Calculated properties

DFT-r2SCAN predicts that Al1 C4 Mg1 Sc2 in No. 71 has a net magnetic moment of 0.00 μB/atom.
DFT-r2SCAN gives FeNbI4F2 in C2/m a net magnetic moment of 0.00 μB/atom.
DFT-PBE predicts that Cu1 Li2 Mn3 O8 in No. 12 has a net magnetic moment of 0.00 μB/atom.
r2SCAN+U predicts that F6 Si1 Ti1 in No. 148 has a net magnetic moment of 0.25 μB/atom.
DFT-PBEsol gives VAs in P63/mmc a net magnetic moment of 0.00 μB/atom.
DFT-r2SCAN gives Mn1 Ni2 Si3 Ta3 in No. 38 (remark: the magnetic order is undecided) a net magnetic moment of 0.19 μB/atom.
DFT-PBE predicts that Cs8 S3 in No. 221 has a net magnetic moment of 0.00 μB/atom.
DFT-r2SCAN predicts that lithium niobate in No. 8 has a net magnetic moment of 0.00 μB/atom.
DFT-r2SCAN predicts that MgSn(BO3)2 in R-3c has a net magnetic moment of 0.00 μB/atom.
r2SCAN+D4 gives SbSeOF7 in P-1 a net magnetic moment of 0.00 μB/atom.
DFT-r2SCAN predicts that Cd1 Li3 Nb2 O4 in No. 166 has a net magnetic moment of 0.00 μB/atom.
r2SCANh gives Lu10 Mg3 O24 Ti3 in No. 2 a net magnetic moment of 0.00 μB/atom.